Simulation summary

[Fe(CH3O3S)(H2O)5]²⁺ dissolved in water, octahedral, sextet, ligand bound by 1 sulfuryl O; ligand, in any protonation state: methanesulfonate by B3LYP-D4/C-PCM with no outer waters → bond length from Fe to the ligand's sulfuryl O 1.923 Å, shortest bond length from Fe to water 2.047 Å, longest bond length from Fe to water 2.069 Å